r²SCAN molecular dynamics gives the recoil ejection of H from the surface of Si(111), with one H on each top Si atom, then modified (added H: 3.5 per nm²) (kick along the outward normal to the H atom, which has 1 H-Si bond to the surface and is outermost, 1.15 nm² cell at 0 K, one trajectory after a recoil of 4.112 eV) a height of the H atom above its initial position at 1.98 fs of 0.54 Å, a height of the H atom above its initial position at 4.35 fs of 1.06 Å, a height of the H atom above its initial position at 7.54 fs of 1.55 Å, a height of the H atom above its initial position at 11.76 fs of 2.00 Å and a height of the H atom above its initial position at 18.93 fs of 2.55 Å.